otherwise Cl-covered Si(001)-2×1, reaction SnH4(g) → SnH3* + H* (dissociative adsorption) at the two atoms of one dimer (bare Si and bare Si), 2.36 nm² cell
functional: r2SCAN+rVV10
length of the new Sn-Si bond in the product: 2.60 Å
length of the new H-Si bond in the product: 1.49 Å

Pt (Fm$\bar{3}$m, cubic), C$_\text{i}$ diffusion
functional: DFT (r2SCAN)
remark: this method missed its lab check on diffusivities; run without spin, though r2SCAN would give the crystal moments
migration barrier for diffusion in three dimensions (without zero-point energy): 1.16 eV
migration barrier for diffusion in three dimensions (with zero-point energy): 1.12 eV

isolated neutral Sr–Mo diatomic system, lowest electronic state found, relative to the separate atoms
functional: scalar-relativistic LDA
remark: not checked against measurements; the basis may hold a barely bound electron too tightly
interaction energy (0.35 Å apart): 6558.9 eV

clean C54-TiSi$_{2}$(001), reaction RuCp2 → C10H9Ru* + H* (by C-H scission, with further changes of bonds; RuCp2 = bis(cyclopentadienyl)ruthenium), 1.57 nm² cell
functional: r2SCAN+rVV10
remark: not checked against measurements; other bonds change too; the slab has a lower form
reaction energy (from the separated reactants to the adsorbed products, with the surface annealed): -3.12 eV